First-principles data

| compound | symmetry | system | functional | result |
|---|---|---|---|---|
| 4H-Ge | - | -2.4% [11-20] uniaxial strain | PET-OMat-S (machine-learned potential) | elastic strain energy 4.926 meV/atom; uniaxial stress (tension positive) -2.752 GPa |
| stannite-type SnHgCu2Te4 | - | +2.25% (001) biaxial strain, out-of-plane dimension fixed | PBEsol | elastic strain energy 9.683 meV/atom; average in-plane stress (σxx + σyy)/2 (tensile > 0) 2.221 GPa |
| GeCu2O4 | C2/c, #15 | +2.4% [100] uniaxial strain | MACE-MPA-0+D3(BJ) (machine-learned potential) | elastic strain energy 3.752 meV/atom; uniaxial stress (tension positive) 4.561 GPa |
| 4H-ZnS | P6_3mc, #186 | +6.75% shear, axes [1-100] and [11-20] | PBEsol | elastic strain energy 9.199 meV/atom; shear stress τ 2.270 GPa |
| RhMnCaP2 | I-4m2, #119 | -1% [100] uniaxial strain | MACE-MPA-0 (machine-learned potential) | elastic strain energy 0.878 meV/atom; uniaxial stress (tension positive) -1.802 GPa |
| chalcostibite CuSbS2 | - | +1% [001] uniaxial strain | r2SCAN | elastic strain energy 0.324 meV/atom; uniaxial stress (tension positive) 0.485 GPa |
| AlScYN3 | P3m1, #156 | +0.8% [1-100] uniaxial strain | rev-vdW-DF2 | elastic strain energy 0.582 meV/atom; uniaxial stress (tension positive) 2.125 GPa |
| Ga2AlBP4 | Amm2 | -4.5% uniaxial strain along [010], other dimensions held | LDA | elastic strain energy 24.83 meV/atom; uniaxial stress (tension positive) -10.23 GPa |